Calculations on the complex of S with a Si dangling bond (three Si neighbors) in the vicinity of the Si(001)/HfO2 interface (0.6 Å into the Si from interface 1, the upper (001) face of Si against HfO2) with HSE (remark: one site in one model; a nearby site is lower; a lower state of another sort isn't counted; the site was built around H, so may be tight; a lower structure may be missing; the passivant also bonds to other atoms; includes a wider rearrangement of the stack; not checked against measurements) yield a binding energy (positive if bound) relative to a free S atom (charge +1 before and after) of 3.54 eV.
Calculations on Si diffusing by the vacancy mechanism in ScAl in Pm-3m, #221 (starting from Si on Sc's site and a vacancy of Sc, whose lowest pair has Si moved to Al's site) with PBEsol on r2SCAN geometries (remark: not checked against measurements; may not be converged with the cell's size; the host rearranges differently round the pair and the lone vacancy) yield a solute-vacancy binding energy (positive if they attract) of 0.53 eV.
With harmonic transition-state theory on optB88-vdW//rev-vdW-DF2, we obtain for the reaction PtCl2(CO)2* → PtCl(CO)2* + Cl* on Si-terminated PtSi(011) (axes b < a < c) precovered with 15.8 Si per nm² (1.58 nm² cell) (remark: the same calculation in rev-vdW-DF2 missed its lab check on clean surfaces' barriers; the barrier may be too high, as the path starts above the reactants' lowest state; the saddle has no imaginary mode on a rigid slab; the search may have missed a lower arrangement of the layer; the saddle is mainly another motion than the bond's breaking; may be too fast, as any rise to the separated fragments isn't counted) a log10 of the reaction probability per collision from the gas (300 °C) of 0.0.
Calculations on C2H4 adsorbed on the Hf/N-terminated HfN(100) surface with detailed balance with unit sticking on RPBE//rev-vdW-DF2 (remark: the same calculation in rev-vdW-DF2 missed its lab check on binding energies) yield a log10 of the desorption rate constant in s⁻¹ (200 °C) of 10.7, a log10 of the desorption rate constant in s⁻¹ (300 °C) of 11.6 and a log10 of the desorption rate constant in s⁻¹ (400 °C) of 12.3.
Calculations on interstitial H (charge 0; as a hydroxyl; nearest metals Ga at 2.2 Å, Ga at 2.6 Å, Ga at 2.7 Å, Ga at 2.7 Å and Ga at 2.7 Å) in amorphous Ga2O3 (a-Ga2O3) with HSE (remark: not checked against measurements; a learned potential made the glass) yield an energy relative to the mean of the two neighbouring charge states (positive if this form is never stable, counting only the hydride at -1) of 0.78 eV.
With HSE, we obtain for the Lu-W pair (LuHf–WHf) in m-hafnium oxide (charge -1, spin 1, about C1 symmetry, nucleus: O with 1 W at 1.99 Å, 1 Hf at 2.03 Å and 1 Lu at 2.27 Å, 1.99 Å from the atom with the most spin) a principal ¹⁷O hyperfine value (smallest in size) of 1.08 MHz, a principal ¹⁷O hyperfine value (middle in size) of 4.57 MHz, a principal ¹⁷O hyperfine value (largest in size) of -5.19 MHz and a core-polarization part of the isotropic ¹⁷O hyperfine coupling of 1.69 MHz.
Calculations on the reaction Si-O + CH3OH → Si-OCH3 + H-O of one molecule with one Si-O bond in organosilicate glass (SiCOH) with CH2 as a quarter of its bridges (modelled as Si32C16O48H32) (at one 1.62 Å bond picked as typical, with the attacked Si bonded to 3 O and 1 C, and the leaving O to 2 Si at an angle of 143° to the bond) with r2SCAN+rVV10 (remark: the glass is a bond-switching model; rough, as the saddle's unstable mode wasn't resolved; a higher saddle may lie on the way) yield a zero-point correction to the transition-state energy (relative to the free gas and the empty glass) of 0.05 eV.
With HSE, we obtain for the Mg-N pair (MgSi–NC) in 4H-silicon carbide (4H polytype, charge 0, spin 1/2, on the hexagonal site of C and the quasi-cubic site of Si, about C1 symmetry, nucleus: Mg with 3 C at 2.06 to 2.18 Å and 1 N at 2.07 Å, part of the defect, 2.18 Å from the atom with the most spin) (remark: the isotropic part lacks core polarization) an isotropic ²⁵Mg hyperfine coupling a of 5.66 MHz and an axial ²⁵Mg hyperfine coupling b (A∥ = a + 2b) of -3.39 MHz.